DFT results

MgPbBi₂ (P4/mmm) by PBEsol+D3(BJ) => near-Fermi-level density of states (DOS, window half-width ≈ 0.4 eV) 0.522 states/eV per atom
Ti (Im-3m) by WC => near-Fermi-level density of states (DOS, window half-width ≈ 0.4 eV) 2.296 states/eV per atom
AuCu₃ (I4/mmm) by LAK => near-Fermi-level density of states (DOS, window half-width ≈ 0.4 eV) 0.272 states/eV per atom
Ti₃Nb (Pmmn) by TASK => near-Fermi-level density of states (DOS, window half-width ≈ 0.4 eV) 1.124 states/eV per atom
Zr4Ni (I4/m) by BEEF-vdW => near-Fermi-level density of states (DOS, window half-width ≈ 0.4 eV) 1.325 states/eV per atom
V₂Pd (P4/nmm) by TASK => near-Fermi-level density of states (DOS, window half-width ≈ 0.4 eV) 0.844 states/eV per atom
TaCoIr (Pmmm), 1 + 1 superlattice by PBEsol => near-Fermi-level density of states (DOS, window half-width ≈ 0.4 eV) 0.617 states/eV per atom
LaCuO3 (R-3c) by MS-PBEl => near-Fermi-level density of states (DOS, window half-width ≈ 0.4 eV) 0.242 states/eV per atom
BaCuAs (Cmcm) by LDA => near-Fermi-level density of states (DOS, window half-width ≈ 0.4 eV) 0.071 states/eV per atom
Sc2Al (P63/mmc) by revTPSS => near-Fermi-level density of states (DOS, window half-width ≈ 0.4 eV) 1.106 states/eV per atom
HfZrFe7 (C2/m), 2 + 2 superlattice by r2SCAN => near-Fermi-level density of states (DOS, window half-width ≈ 0.4 eV) 0.593 states/eV per atom, spin polarisation near the Fermi level -21.97 %, max. atomic spin moment m_s 2.554 μ_B
NaPoS₂ (I4₁/amd) by PBEsol => near-Fermi-level density of states (DOS, window half-width ≈ 0.4 eV) 0.217 states/eV per atom